DFT results

crystal  symmetry  method  electron effective mass [m_e]
GaCd3BiO6  R3m  r²SCAN  0.37
C16H10AgF6N4O2Sb  P-1  r2SCAN+rVV10  5.10
Na2Mg3F8  C2/m  r²SCAN  0.59
HgCdCl2  R-3m  r2SCAN+rVV10  0.41